{"formula": "SrNiSi2 (strontium nickel silicide)", "sg": "R3m, #160", "case": "(11-20) surface plane, 5.8 Å thick", "xc": "HSE06 hybrid DFT", "calculated electronic band gap [eV]": 0.00}
{"formula": "Na2Tl3Br5 (sodium thallium bromide)", "sg": "C2/m, #12", "case": "(110) surface plane, 8.4 Å thick", "xc": "HSE03", "calculated electronic band gap [eV]": 3.73}